Calculated properties

Si(001) with an overlayer of SiO₂, Si atom (bonded to 3 O at 1.62 to 1.64 Å and 1 Si at 2.42 Å; 1.3 Å into the amorphous SiO2 from the interface) in a stack
functional: HSE06 ΔSCF
remark: atoms' shifts narrowly missed their lab check; one small model of the interface; the frozen core made Si's shifts 12% too large in test molecules; includes this model's interface dipole
Si 2p BE shift (reference: mean Si⁰ peak position inside the Si layer): 2.89 eV